Relaxed structures from a DFT study of Fe on Ga's site at the Ga core of the Lomer edge dislocation in GaAs (F-43m)

They can include metastable forms and reference structures, such as a clean host or a free molecule. Learned potentials proposed many of the starting structures, and made any amorphous part.

The defect in the dipole's cell (As280FeGa279, charge +1, net moment 4.1 μB), relaxed in r2SCAN:
560
Lattice="19.9079 -20.1493 -2.0116 19.9108 20.1493 1.9971 0 0 16.0337" pbc="T T T"
Ga 19.951 -18.006 -0.009
As 22.044 -16.568 -0.012
As 18.072 -16.515 -0.011
Ga 20.444 -12.255 -0.012
Ga 24.435 -12.287 -0.012
Ga 16.552 -12.147 -0.012
Ga 12.632 -11.976 -0.007
As 26.513 -10.887 -0.011
As 18.535 -10.757 -0.01
As 22.456 -10.817 -0.012
As 10.615 -10.669 -0.005
As 14.642 -10.68 -0.01
Ga 8.625 -6.67 -0.003
Ga 12.602 -6.674 -0.007
Ga 16.505 -6.564 -0.008
Ga 20.374 -6.479 -0.009
Ga 24.381 -6.471 -0.01
Ga 28.468 -6.381 -0.011
Ga 32.578 -6.381 -0.011
As 10.615 -5.363 -0.004
As 6.72 -5.217 -0.005
As 14.508 -5.224 -0.006
As 18.361 -5.038 -0.008
As 22.322 -5.028 -0.009
As 26.358 -4.976 -0.01
As 34.687 -4.978 -0.011
As 30.523 -4.856 -0.011
Ga 9.398 -1.239 -0.004
Ga 11.833 -1.241 -0.002
Ga 5.549 -0.819 -0.003
Ga 15.682 -0.823 -0.006
Ga 1.536 -0.75 -0.008
Ga 19.696 -0.743 -0.007
Ga 23.731 -0.698 -0.008
Ga 37.316 -0.703 -0.016
Ga 27.821 -0.62 -0.01
Ga 33.228 -0.621 -0.013
As 19.55 -19.405 1.995
Ga 18.293 -15.099 1.994
Ga 22.261 -15.145 1.993
As 20.329 -13.677 1.993
As 24.348 -13.742 1.992
As 16.477 -13.52 1.996
Ga 18.536 -9.364 1.995
Ga 22.459 -9.371 1.993
Ga 26.502 -9.396 1.993
Ga 10.614 -9.327 1.999
Ga 14.634 -9.335 1.996
As 8.604 -8.011 2.001
As 12.628 -8.017 1.997
As 16.583 -7.934 1.996
As 20.475 -7.903 1.995
As 24.466 -7.932 1.994
As 28.512 -7.878 1.993
Ga 10.614 -4.032 2
Ga 6.84 -3.86 2.002
Ga 14.391 -3.863 1.997
Ga 18.166 -3.626 1.996
Ga 22.135 -3.597 1.995
Ga 26.223 -3.521 1.994
Ga 34.825 -3.522 1.992
Ga 30.524 -3.363 1.993
As 8.79 -2.514 1.998
As 12.441 -2.517 2.003
As 5.115 -2.211 2.001
As 16.116 -2.214 1.999
As 20.053 -2.148 1.997
As 24.061 -2.117 1.996
As 36.986 -2.118 1.99
As 28.224 -2.023 1.994
As 32.824 -2.023 1.992
Ga 8.187 1.908 2
Ga 13.047 1.907 2.001
Ga 4.055 2.096 1.998
Ga 17.179 2.096 1.999
Ga 21.193 2.146 1.998
Ga 25.13 2.207 1.997
Ga 35.92 2.205 1.988
Ga 28.792 2.685 1.993
Ga 32.258 2.684 1.993
As 10.617 3.103 2.001
As 6.243 3.464 1.999
As 14.992 3.462 2.001
As 19.098 3.583 2
As 23.069 3.639 1.999
As 26.77 3.937 1.995
As 34.281 3.934 1.991
As 30.525 4.283 1.993
Ga 8.603 7.718 2.002
Ga 12.633 7.716 2.001
Ga 16.707 7.863 2
Ga 20.699 7.899 1.999
Ga 24.593 8.011 1.997
Ga 28.508 8.177 1.994
As 10.618 9.242 2.001
As 14.629 9.262 2
As 18.685 9.335 2
As 22.607 9.398 1.998
As 26.501 9.477 1.996
Ga 24.631 13.599 1.99
Ga 16.755 13.675 2.001
Ga 20.766 13.675 1.997
As 18.812 15.116 2.003
As 22.771 15.128 1.988
Ga 19.95 -18.006 3.999
As 22.043 -16.568 3.997
As 18.072 -16.515 4
Ga 20.444 -12.254 3.999
Ga 24.435 -12.287 3.997
Ga 16.551 -12.147 4.003
Ga 12.631 -11.975 4.003
As 26.513 -10.887 3.997
As 18.535 -10.757 4
As 22.456 -10.817 3.997
As 10.614 -10.668 4.004
As 14.642 -10.68 4.002
Ga 8.628 -6.671 4.007
Ga 12.603 -6.674 4.001
Ga 16.505 -6.565 4
Ga 20.374 -6.479 3.999
Ga 24.381 -6.471 3.998
Ga 28.469 -6.38 3.997
Ga 32.579 -6.38 3.997
As 10.616 -5.364 4.004
As 6.722 -5.221 4.006
As 14.509 -5.224 4.002
As 18.362 -5.038 4
As 22.322 -5.028 3.999
As 26.358 -4.976 3.998
As 34.689 -4.977 3.996
As 30.524 -4.856 3.997
Ga 9.399 -1.24 4.004
Ga 11.833 -1.241 4.006
Ga 5.551 -0.822 4.006
Ga 15.681 -0.823 4.003
Ga 1.538 -0.738 4.008
Ga 19.696 -0.743 4.002
Ga 23.731 -0.698 4
Ga 37.318 -0.7 3.994
Ga 27.821 -0.62 3.998
Ga 33.229 -0.62 3.996
As 7.748 0.526 4.003
As 13.485 0.524 4.006
As 3.675 0.695 4.005
As 17.558 0.693 4.003
As 21.589 0.746 4.002
As 25.625 0.819 4.001
As 35.426 0.818 3.993
As 29.281 1.347 3.998
As 31.767 1.346 3.997
Ga 10.617 4.632 4.004
Ga 6.406 4.907 4.004
Ga 14.829 4.907 4.005
Ga 18.883 5.006 4.004
Ga 22.85 5.055 4.003
Ga 26.679 5.31 4
Ga 34.372 5.307 3.995
Ga 30.524 5.583 3.998
As 8.583 6.211 4.004
As 12.651 6.21 4.004
As 16.793 6.408 4.005
As 20.813 6.476 4.004
As 24.664 6.635 4.002
As 28.514 6.844 4
As 32.535 6.841 3.996
Ga 10.617 10.746 4.005
Ga 14.638 10.752 4.005
Ga 18.683 10.781 4.004
Ga 22.605 10.792 4.002
Ga 26.506 10.825 3.999
As 16.673 12.217 4.005
As 24.555 12.227 3.997
As 12.628 12.272 4.005
As 20.665 12.251 4.002
Ga 22.976 16.527 4.001
Ga 19.005 16.552 4.002
As 21.088 18.002 4.001
As 19.55 -19.408 6.004
Ga 18.299 -15.108 6.01
Ga 22.262 -15.147 6.003
As 20.33 -13.678 6.004
As 24.349 -13.742 6.001
As 16.482 -13.526 6.009
Ga 18.536 -9.362 6.004
Ga 22.459 -9.37 6.002
Ga 26.502 -9.396 6.001
Ga 10.614 -9.326 6.009
Ga 14.633 -9.332 6.005
As 8.603 -8.011 6.012
As 12.626 -8.015 6.006
As 16.583 -7.933 6.005
As 20.475 -7.902 6.003
As 24.466 -7.931 6.002
As 28.512 -7.878 6.001
Ga 10.616 -4.032 6.008
Ga 6.84 -3.86 6.011
Ga 14.391 -3.863 6.006
Ga 18.166 -3.626 6.004
Ga 22.135 -3.597 6.004
Ga 26.223 -3.521 6.002
Ga 34.825 -3.522 6
Ga 30.524 -3.363 6.001
As 8.79 -2.514 6.006
As 12.442 -2.516 6.011
As 5.115 -2.211 6.011
As 16.116 -2.214 6.007
As 20.053 -2.148 6.006
As 24.061 -2.117 6.004
As 36.987 -2.118 5.998
As 28.224 -2.023 6.002
As 32.825 -2.023 6
Ga 8.187 1.908 6.008
Ga 13.047 1.907 6.009
Ga 4.055 2.095 6.013
Ga 17.179 2.096 6.007
Ga 21.193 2.146 6.006
Ga 25.13 2.207 6.005
Ga 35.921 2.205 5.998
Ga 28.792 2.685 6.002
Ga 32.258 2.684 6.001
As 10.617 3.103 6.008
As 6.242 3.464 6.008
As 14.992 3.462 6.01
As 19.098 3.582 6.008
As 23.069 3.639 6.007
As 26.769 3.937 6.004
As 34.281 3.934 5.999
As 30.525 4.282 6.001
Ga 8.603 7.718 6.007
Ga 12.632 7.716 6.008
Ga 16.707 7.863 6.009
Ga 20.699 7.9 6.008
Ga 24.593 8.012 6.006
Ga 28.506 8.18 6.004
As 10.617 9.241 6.008
As 14.628 9.261 6.008
As 18.686 9.335 6.009
As 22.607 9.4 6.007
As 26.498 9.482 6.006
Ga 24.636 13.589 6.006
Ga 16.759 13.678 6.008
Ga 20.766 13.673 6.007
As 18.818 15.122 6.006
As 22.779 15.114 6.006
Ga 19.97 -18.029 8.018
As 22.052 -16.573 8.006
As 18.085 -16.532 8.017
Ga 20.444 -12.254 8.007
Ga 24.436 -12.287 8.005
Ga 16.551 -12.144 8.009
Ga 12.632 -11.975 8.011
As 26.513 -10.887 8.005
As 18.535 -10.756 8.008
As 22.456 -10.816 8.006
As 10.615 -10.669 8.013
As 14.641 -10.678 8.009
Ga 8.626 -6.67 8.017
Ga 12.602 -6.673 8.01
Ga 16.505 -6.564 8.009
Ga 20.374 -6.478 8.007
Ga 24.381 -6.471 8.006
Ga 28.468 -6.381 8.006
Ga 32.577 -6.382 8.004
As 10.614 -5.362 8.013
As 6.72 -5.217 8.017
As 14.508 -5.224 8.011
As 18.361 -5.038 8.009
As 22.322 -5.028 8.008
As 26.358 -4.976 8.006
As 34.687 -4.978 8.003
As 30.523 -4.856 8.005
Ga 9.399 -1.239 8.011
Ga 11.833 -1.241 8.014
Ga 5.549 -0.818 8.015
Ga 15.681 -0.823 8.011
Ga 1.537 -0.748 8.022
Ga 19.696 -0.743 8.01
Ga 23.731 -0.698 8.008
Ga 37.318 -0.702 8.004
Ga 27.821 -0.62 8.007
Ga 33.228 -0.621 8.004
As 7.749 0.527 8.012
As 13.485 0.524 8.014
As 3.674 0.699 8.022
As 17.558 0.693 8.011
As 21.589 0.746 8.01
As 25.625 0.819 8.009
As 35.426 0.817 8.002
As 29.281 1.347 8.006
As 31.768 1.346 8.005
Ga 10.619 4.633 8.011
Ga 6.411 4.913 8.008
Ga 14.829 4.907 8.013
Ga 18.883 5.006 8.012
Ga 22.85 5.054 8.011
Ga 26.679 5.309 8.008
Ga 34.373 5.305 8.004
Ga 30.525 5.582 8.006
As 8.587 6.214 8.011
As 12.652 6.211 8.013
As 16.794 6.408 8.013
As 20.813 6.476 8.012
As 24.665 6.635 8.01
As 28.515 6.844 8.007
As 32.537 6.84 8.004
Ga 10.616 10.745 8.012
Ga 14.638 10.752 8.012
Ga 18.682 10.781 8.013
Ga 22.605 10.792 8.012
Ga 26.506 10.826 8.013
As 16.672 12.216 8.011
As 24.554 12.228 8.015
As 12.628 12.271 8.012
As 20.665 12.251 8.012
Ga 22.976 16.527 8.01
Ga 19.005 16.552 8.011
As 21.089 18.002 8.008
As 19.582 -19.472 10.012
Ga 18.297 -15.103 10.011
Ga 22.262 -15.147 10.009
As 20.331 -13.677 10.01
As 24.35 -13.742 10.009
As 16.48 -13.523 10.013
Ga 18.537 -9.362 10.012
Ga 22.459 -9.37 10.01
Ga 26.502 -9.396 10.01
Ga 10.615 -9.327 10.017
Ga 14.633 -9.332 10.013
As 8.603 -8.012 10.02
As 12.626 -8.015 10.015
As 16.583 -7.932 10.013
As 20.476 -7.901 10.012
As 24.467 -7.931 10.01
As 28.512 -7.877 10.01
Ga 10.612 -4.031 10.017
Ga 6.835 -3.856 10.022
Ga 14.39 -3.863 10.014
Ga 18.165 -3.626 10.013
Ga 22.135 -3.597 10.012
Ga 26.223 -3.521 10.011
Ga 34.82 -3.525 10.007
Ga 30.522 -3.363 10.01
As 8.787 -2.512 10.015
As 12.44 -2.517 10.02
As 5.113 -2.201 10.024
As 16.115 -2.214 10.015
As 20.052 -2.148 10.014
As 24.061 -2.117 10.013
As 36.981 -2.125 10.004
As 28.223 -2.023 10.011
As 32.822 -2.024 10.008
Ga 8.195 1.912 10.014
Ga 13.048 1.907 10.017
Ga 4.082 2.108 10.026
Ga 17.18 2.096 10.015
Ga 21.193 2.146 10.014
Ga 25.131 2.207 10.014
Ga 35.925 2.2 10.008
Ga 28.793 2.685 10.011
Ga 32.261 2.683 10.009
As 10.62 3.106 10.016
As 6.257 3.474 10.012
As 14.993 3.462 10.018
As 19.099 3.583 10.016
As 23.07 3.639 10.015
As 26.77 3.937 10.012
As 34.286 3.932 10.008
As 30.527 4.281 10.009
Ga 8.604 7.718 10.016
Ga 12.633 7.716 10.017
Ga 16.707 7.862 10.017
Ga 20.699 7.899 10.016
Ga 24.593 8.011 10.014
Ga 28.508 8.177 10.012
As 10.618 9.242 10.017
As 14.628 9.262 10.017
As 18.685 9.334 10.017
As 22.606 9.398 10.015
As 26.5 9.477 10.015
Ga 24.631 13.599 10.022
Ga 16.755 13.675 10.015
Ga 20.766 13.675 10.017
As 18.812 15.116 10.01
As 22.771 15.13 10.024
Ga 19.972 -18.03 12.009
As 22.053 -16.573 12.012
As 18.086 -16.534 12.005
Ga 20.444 -12.253 12.014
Ga 24.436 -12.287 12.013
Ga 16.55 -12.144 12.016
Ga 12.632 -11.975 12.019
As 26.513 -10.887 12.014
As 18.535 -10.756 12.016
As 22.456 -10.816 12.014
As 10.615 -10.669 12.021
As 14.641 -10.678 12.017
Ga 8.626 -6.67 12.024
Ga 12.601 -6.673 12.018
Ga 16.505 -6.564 12.017
Ga 20.374 -6.478 12.016
Ga 24.381 -6.471 12.015
Ga 28.468 -6.381 12.014
Ga 32.578 -6.382 12.014
As 10.614 -5.362 12.021
As 6.719 -5.219 12.023
As 14.508 -5.224 12.019
As 18.361 -5.038 12.017
As 22.322 -5.028 12.016
As 26.358 -4.976 12.015
As 34.687 -4.978 12.013
As 30.523 -4.856 12.014
Ga 9.399 -1.24 12.021
Ga 11.834 -1.241 12.022
Ga 5.547 -0.795 12.024
Ga 15.682 -0.823 12.019
Fe 1.62 -0.742 12.025
Ga 19.696 -0.743 12.018
Ga 23.731 -0.698 12.017
Ga 37.317 -0.713 12.011
Ga 27.821 -0.62 12.015
Ga 33.227 -0.623 12.012
As 7.758 0.533 12.02
As 13.485 0.524 12.023
As 3.662 0.724 12.023
As 17.558 0.693 12.02
As 21.589 0.746 12.018
As 25.625 0.819 12.018
As 35.428 0.812 12.01
As 29.282 1.346 12.014
As 31.77 1.346 12.013
Ga 10.62 4.633 12.021
Ga 6.413 4.914 12.02
Ga 14.829 4.907 12.022
Ga 18.883 5.006 12.021
Ga 22.85 5.054 12.019
Ga 26.679 5.309 12.016
Ga 34.374 5.305 12.012
Ga 30.526 5.581 12.014
As 8.588 6.215 12.021
As 12.652 6.211 12.021
As 16.794 6.408 12.022
As 20.813 6.476 12.021
As 24.664 6.634 12.018
As 28.516 6.842 12.016
As 32.537 6.839 12.012
Ga 10.617 10.745 12.021
Ga 14.638 10.752 12.021
Ga 18.682 10.781 12.021
Ga 22.604 10.792 12.02
Ga 26.507 10.824 12.019
As 16.672 12.217 12.02
As 24.555 12.224 12.021
As 12.628 12.271 12.021
As 20.664 12.251 12.02
Ga 19 16.544 12.011
Ga 22.957 16.558 12.031
As 21.044 18.03 12.05
As 19.551 -19.409 14.021
Ga 18.3 -15.109 14.012
Ga 22.262 -15.146 14.017
As 20.331 -13.679 14.016
As 24.35 -13.742 14.017
As 16.482 -13.527 14.016
Ga 18.536 -9.362 14.02
Ga 22.459 -9.37 14.018
Ga 26.502 -9.396 14.018
Ga 10.614 -9.327 14.025
Ga 14.633 -9.332 14.021
As 8.604 -8.012 14.027
As 12.626 -8.015 14.022
As 16.583 -7.933 14.021
As 20.475 -7.902 14.02
As 24.466 -7.931 14.019
As 28.512 -7.878 14.019
Ga 10.611 -4.032 14.026
Ga 6.833 -3.855 14.026
Ga 14.39 -3.863 14.022
Ga 18.165 -3.626 14.022
Ga 22.135 -3.597 14.021
Ga 26.223 -3.521 14.019
Ga 34.82 -3.525 14.018
Ga 30.523 -3.363 14.018
As 8.787 -2.513 14.023
As 12.439 -2.517 14.029
As 5.11 -2.202 14.022
As 16.115 -2.214 14.024
As 20.052 -2.148 14.023
As 24.061 -2.117 14.021
As 36.98 -2.125 14.017
As 28.223 -2.023 14.019
As 32.822 -2.024 14.017
Ga 8.197 1.912 14.027
Ga 13.049 1.906 14.026
Ga 4.084 2.108 14.022
Ga 17.18 2.096 14.024
Ga 21.193 2.146 14.023
Ga 25.131 2.207 14.022
Ga 35.925 2.199 14.012
Ga 28.794 2.684 14.018
Ga 32.261 2.682 14.017
As 10.621 3.106 14.026
As 6.258 3.475 14.028
As 14.993 3.462 14.027
As 19.099 3.583 14.025
As 23.07 3.639 14.024
As 26.771 3.936 14.02
As 34.286 3.932 14.015
As 30.528 4.281 14.018
Ga 8.604 7.718 14.026
Ga 12.633 7.716 14.026
Ga 16.707 7.863 14.026
Ga 20.699 7.899 14.025
Ga 24.593 8.011 14.022
Ga 28.508 8.176 14.02
As 10.618 9.242 14.026
As 14.628 9.262 14.025
As 18.685 9.335 14.025
As 22.606 9.398 14.023
As 26.501 9.477 14.022
Ga 24.631 13.596 14.023
Ga 16.757 13.677 14.025
Ga 20.763 13.676 14.024
As 18.813 15.122 14.023
As 22.772 15.124 14.022
As 7.748 0.527 16.028
As 13.485 0.524 16.031
As 3.673 0.698 16.023
As 17.558 0.693 16.028
As 21.589 0.746 16.027
As 25.625 0.819 16.026
As 35.425 0.817 16.018
As 29.282 1.347 16.023
As 31.768 1.347 16.022
Ga 10.62 4.633 16.031
Ga 6.412 4.913 16.033
Ga 14.829 4.907 16.03
Ga 18.883 5.006 16.029
Ga 22.85 5.054 16.028
Ga 26.679 5.309 16.024
Ga 34.374 5.305 16.019
Ga 30.526 5.581 16.022
As 8.587 6.214 16.031
As 12.652 6.211 16.03
As 16.794 6.408 16.03
As 20.813 6.476 16.029
As 24.665 6.634 16.026
As 28.516 6.842 16.024
As 32.537 6.84 16.02
Ga 10.616 10.745 16.03
Ga 14.638 10.752 16.029
Ga 18.682 10.781 16.029
Ga 22.604 10.792 16.027
Ga 26.507 10.823 16.026
As 16.673 12.217 16.029
As 24.555 12.224 16.025
As 12.628 12.271 16.03
As 20.664 12.251 16.027
Ga 18.998 16.543 16.035
Ga 22.954 16.556 16.015
As 21.041 18.031 15.99
